At the r²SCAN+rVV10 level, Pm4S3 [R-3m] (remark: 4f moments left out; the magnetic order is undecided) shows a largest site-resolved magnetic moment of 0.16 Bohr magnetons, a magnetization of 0.07 T, an absolute value of the spin polarization at EF of 27 % and a min(E_non-FM) − EFM of -1 meV per magnetic atom.